At the MN15 level, Zn4Sn4PNAs6 (No. 1) (remark: doubtful: it includes the strain energy of another functional's geometry) shows an energy of mixing from Zn2Sn2PAs3 and Zn2Sn2NAs3 in the C2 structure of 16.06 meV/atom.